First-principles data

Crystal  Space group  System  Method  Remark  Result
Ti4In3B2  Pm  -  DFT-r2SCAN  the magnetic order is undecided  magnetic moment per atom 0.04 μB per atom
orthorhombic Al1 B12 Co2 V4  Immm  -  DFT-r2SCAN  -  modulus of rigidity 218 GPa; modulus of elasticity in tension 521 GPa
trigonal Bi2 Ga1 Sn1 Te6  P3m1  -  r²SCAN+rVV10  -  cell volume per atom 33.5 Å³ per atom
orthorhombic manganese tetraborate (MnB4O7)  Pmn21  -  r²SCAN+U  -  bulk modulus B 126 GPa
orthorhombic Au1 Hf1 O5 Ti1  Cmmm  -  r²SCAN+U  -  cell volume per atom 12.9 Å³ per atom
Mn4Ir3Al  I-4m2  -  DFT-r2SCAN  -  formation energy from the elements -0.47 eV atom⁻¹
hexagonal C1 Cr2 In1  P63/mmc  -  DFT-r2SCAN  -  highest magnetic moment on any atom 2.07 μ_B; magnetisation μ_0M 0.00 T; absolute value of the spin polarization at E_F 0.00 %; E(lowest non-FM order) − E(FM) -150.6 meV per magnetic atom
Co3C  Pnma  -  r²SCAN with spin-orbit coupling, self-consistent  -  MAE per unit volume K in r2SCAN with self-consistent spin-orbit coupling 0.60 MJ/m³; MCA energy per magnetic atom calculated self-consistently with r²SCAN 0.045 meV
monoclinic Ge1 In2 Se2  P21/m  -  r²SCAN+rVV10  -  density 5.21 g/cc; E_hull (compound itself excluded from the hull) 54 meV per atom; atomisation energy per atom 3.42 eV atom⁻¹
TlBiTe2  R-3m  -  r²SCAN+rVV10  -  modulus of rigidity 20 GPa; modulus of elasticity in tension 51 GPa
(112)-oriented monoclinic B2 Ni2 Tc1 surface  C2/m  spin polarization neglected  DFT-r2SCAN  -  vacuum work function 5.23 eV
tetragonal Co1 Fe1 Pd3 Sn4 Ti4  P42mc  -  DFT-r2SCAN  the magnetic order is undecided  magnetic moment per atom 0.18 μB per atom
tetragonal Be2 F4 Li3 O4 P1  I-4  -  DFT-r2SCAN  -  calculated VBM–CBM gap 7.42 eV
monoclinic Se6 Ta1 V2 Zr1  P21  -  r²SCAN+rVV10  -  cell volume per atom 20.7 Å³ per atom
hexagonal Cr1 Sb3 Ti1 V1  P-6c2  -  DFT-r2SCAN  -  cell volume per atom 21.7 Å³ per atom
tetragonal Cu3 Mn2 Rh1  P4/mmm  -  DFT-r2SCAN  -  cell volume per atom 12.8 Å³ per atom